Calculations on ThSi2-type YSi2 with r²SCAN yield a density of states within about 0.4 eV of the Fermi level of 0.425 states/eV per atom.
Calculations on a neutral Ge antisite on the Sc site (GeSc) (next to 2 As, 1 Ge and 3 Te) in Sc6GeAs2Te3 [P-1] (periodic cell with 36 atoms) with LDA yield a density of states within about 0.4 eV of the Fermi level of 0.375 states/eV per atom.
With GGA-PBEsol, we obtain for Y substituting for Sr in Sr2Ca2Au [C2/m] (1 in 12) (remark: doubtful: the cells may differ in a second way, such as a distortion that only some of them made, so their differences needn't come from the stated change) a density of states within about 0.4 eV of the Fermi level of 1.093 states/eV per atom.
With HSE, we obtain for a Ge substitutional on Al (Ge(Al)) in A15 AlV3 (Ge doping level: 25%) a density of states within about 0.4 eV of the Fermi level of 0.738 states/eV per atom, a spin polarisation near the Fermi level of -40.68 %, a net spin moment of the cell of 6.652 μB and a largest spin moment on one atom of 0.429 μB.
Calculations on MnAu5In [P4/mmm] with r²SCAN yield a density of states within about 0.4 eV of the Fermi level of 0.378 states/eV per atom, a spin polarisation near the Fermi level of -15.38 % and a largest spin moment on one atom of 4.463 μB.
With HSE, we obtain for Mo substituting for Cr in V4CrMn3 [P4/mmm] (1 in 4) (remark: doubtful: the average over energy may be far from the value at the Fermi level itself, and can even change the other way) a density of states within about 0.4 eV of the Fermi level of 0.371 states/eV per atom.
Calculations on Zr substituting for Ti (site 1 of 2) in HfTi4Se8Te2 [P-3m1] (1 in 12) with HISS yield a density of states within about 0.4 eV of the Fermi level of 0.227 states/eV per atom.
Calculations on neutral interstitial N (N(i)) in Pd2Ca3 [P4/mbm] (periodic cell with 30 atoms) with r2SCAN+D3(BJ)-ATM yield a density of states within about 0.4 eV of the Fermi level of 0.370 states/eV per atom.